Simulation summary

We ran vdW-DF on Ti5Rh4Al [P4/mmm] and found that its density of states within about 0.2 eV of the Fermi level is 1.185 states/eV per atom.
We ran DFT (PBEsol) on HfZr₃C₄ [Pm3̄m] and found that its density of states within about 0.2 eV of the Fermi level is 0.145 states/eV per atom.
When Sc₄AsS₄ [I4/m] is calculated with DFT-LDA, the density of states within about 0.2 eV of the Fermi level is 0.294 states/eV per atom.
We ran r²SCAN+D3(BJ)-ATM on Sc₂Pd₂PBiO₂ [P4mm] and found that its density of states within about 0.2 eV of the Fermi level is 0.559 states/eV per atom.
When SrTa2Pt2 [I4/mmm] is calculated with MS1, the density of states within about 0.2 eV of the Fermi level is 0.644 states/eV per atom.
We ran DFT (PBEsol) on Ti₄AlC₂S [P6̄m2] and found that its density of states within about 0.2 eV of the Fermi level is 0.287 states/eV per atom, its shear modulus (Hill average) is 132.0 GPa, its Young's modulus (Hill average) is 311.8 GPa, its elastic constant C11 is 339.3 GPa, its elastic constant C12 is 71.68 GPa and its elastic constant C13 is 84.24 GPa.
We ran DFT (PBEsol) on Nb2HfC3 [Immm] and found that its density of states within about 0.2 eV of the Fermi level is 0.307 states/eV per atom, its shear modulus (Hill average) is 213.3 GPa, its Young's modulus (Hill average) is 516.4 GPa, its Drude plasma energy (mean over directions) is 6.089 eV, its resistivity times mean free path, ρλ (mean over directions) is 9.848 10⁻¹⁶ Ω m² and its Poisson's ratio (Hill average) is 0.210.
When Sc₂ZrN₂ [R3̄m] is calculated with r²SCAN+rVV10, the density of states within about 0.2 eV of the Fermi level is 0.478 states/eV per atom.
We ran rVV10 on Cd₇Sn [Fm3̄m] and found that its density of states within about 0.2 eV of the Fermi level is 0.368 states/eV per atom.
We ran DFT (r2SCAN) on SrScIr4 [F-43m] and found that its density of states within about 0.2 eV of the Fermi level is 0.874 states/eV per atom, its shear modulus (Hill average) is 51.72 GPa, its Young's modulus (Hill average) is 142.6 GPa, its elastic constant C11 is 243.1 GPa, its elastic constant C12 is 171.9 GPa and its elastic constant C44 is 66.42 GPa.
We ran HSEsol on Ba2AuCu [R3m] (+2.4% uniaxial strain along [1-100], other dimensions held) and found that its density of states within about 0.2 eV of the Fermi level is 0.501 states/eV per atom, its mean Fermi velocity is 3.890 10⁵ m/s, its energy relative to the unstrained cell is 3.158 meV/atom and its uniaxial stress, positive in tension is 1.115 GPa.
When InScCu₂O₂Te₂ [P4mm] (at 10 GPa) is calculated with DFT-LDA, the density of states within about 0.2 eV of the Fermi level is 0.209 states/eV per atom.
We ran GAM on LiRh2Al [Fm-3m] and found that its density of states within about 0.2 eV of the Fermi level is 0.740 states/eV per atom and its mean Fermi velocity is 5.065 10⁵ m/s.
When MnSn [P6/mmm] is calculated with hybrid DFT (HSE06), the density of states within about 0.2 eV of the Fermi level is 0.349 states/eV per atom, the spin polarisation near the Fermi level is -3.36 % and the largest spin moment on one atom is 4.255 μB.
We ran hybrid DFT (HSE06) on TiCuIn [P6₃/mmc] and found that its density of states within about 0.2 eV of the Fermi level is 0.514 states/eV per atom, its shear modulus (Hill average) is 58.93 GPa, its Young's modulus (Hill average) is 150.7 GPa, its Poisson's ratio (Hill average) is 0.279, its longitudinal speed of sound in a polycrystal is 5.054 km/s and its transverse speed of sound in a polycrystal is 2.800 km/s.
When Ti2Ru3Al [P4/mmm] (+3.6% biaxial strain in the (001) plane) is calculated with MS-B86bl, the density of states within about 0.2 eV of the Fermi level is 0.473 states/eV per atom, the energy relative to the unstrained cell is 47.27 meV/atom and the mean in-plane stress, positive in tension is 15.39 GPa.